{"formula": "TaNbAu", "sg": "Ima2", "xc": "v2-sregTM", "density of states within about 0.4 eV of the Fermi level [states/eV per atom]": 0.906}
{"formula": "Co3Cu2Al2", "sg": "R3m", "xc": "N12", "net moment [μB/atom]": 0.57}
{"formula": "monoclinic NbW2S5Te", "sg": "Cm, no. 8", "case": "As-for-S substitution (As_{S}) (site 2 of 5), x_As = 10%", "xc": "r²SCAN+D3(BJ)", "density of states within about 0.4 eV of the Fermi level [states/eV per atom]": 0.444}
{"formula": "monoclinic RbAg3Se2(100) slab", "sg": "C2/m, no. 12", "case": "15.0 Å thick film", "xc": "DFT-r2SCAN", "surface energy [J/m2]": 0.48}
{"formula": "fergusonite LaNbO4", "case": "Y-for-Nb substitution (Y_{Nb}), on 1 of 4 sublattice sites", "xc": "DFT-r2SCAN", "lattice constant a [Å]": 7.532, "lattice constant b [Å]": 11.53, "lattice constant c [Å]": 5.363, "mean distance from the doped site to its 4 nearest neighbours [Å]": 2.201, "change in volume per atom [%]": 2.133}
{"formula": "La2PdCuGe2", "sg": "P-6m2", "case": "(11-20) surface, 4.3 Å film", "xc": "DFT-r2SCAN", "mean distance to the nearest neighbour [Å]": 2.611, "distance between the film's outermost nuclei [Å]": 2.528, "shortest distance between two atoms [Å]": 2.366}
{"formula": "Ba2GeO2Te2", "sg": "P21/m", "case": "(010) surface, 12.8 Å film", "xc": "DFT-HSE06", "calculated band gap [eV]": 2.15}
{"formula": "Föppl-structure LiO", "case": "Ag-for-Li substitution (Ag_{Li}) (site 2 of 2), on 1 of 16 sublattice sites", "xc": "r²SCAN+rVV10", "substitution energy [eV]": 6.11}
{"formula": "monoclinic HfSe3", "sg": "P21/m, no. 11", "case": "Au-for-Se substitution (Au_{Se}) (site 1 of 3), on 1 of 24 sublattice sites", "xc": "rVV10", "density of states within about 0.4 eV of the Fermi level [states/eV per atom]": 0.192}
{"formula": "tetragonal Ca2Pd7GaP3", "sg": "I-4m2, no. 119", "case": "neutral Pd vacancy (V_{Pd}) (site 3 of 4), supercell size: 26 atoms, reference: pure elements", "xc": "DFT-HSE06", "remark": "doubtful: it includes the strain energy of another functional's geometry", "defect formation energy [eV]": 1.63}
{"formula": "cubic SrCaAuAg", "sg": "F-43m, no. 216", "xc": "DFT-r2SCAN", "remark": "without LO-TO splitting", "top optical phonon [cm-1]": 166}
{"formula": "orthorhombic RuAl6", "sg": "Cmcm, no. 63", "case": "Pb-for-Al substitution (Pb_{Al}) (site 3 of 3), on 1 of 24 sublattice sites", "xc": "r²SCAN+rVV10", "density of states within about 0.4 eV of the Fermi level [states/eV per atom]": 0.272}